First-principles data

Within r2SCAN+D3(BJ), BiTeI [P3m1] is found to have a V/N of 38.6 Å³/atom.

Within PBE, P on the Ge site (PGe) (site 2 of 2) in monoclinic SnSi$_{4}$C$_{3}$Ge$_{2}$ [Cm, no. 8] (1 in every 6 substituted) is found to have a density of electronic states g(E) within roughly 0.4 eV on either side of the Fermi level of 0.184 states/eV per atom.

Within PBE+D3(BJ), Br on the Se site (BrSe) (site 2 of 2) in trigonal In$_{4}$TeSe$_{2}$S [P3m1, no. 156] (1 in every 8 substituted) (remark: doubtful) is found to have a net spin magnetic moment per cell of 0.110 Bohr magnetons and a largest atomic spin magnetic moment of 0.007 Bohr magnetons.

trigonal WMoN$_{2}$ [P3m1, no. 156] was studied in revPBE, where its density of electronic states g(E) within roughly 0.4 eV on either side of the Fermi level equals 0.397 states/eV per atom.